AgBiS2 in R-3m, (11-20) surface, 6.1 Å film by PW91 (remark: doubtful: it includes the strain energy of another functional's geometry) => surface formation energy 0.56 J/m²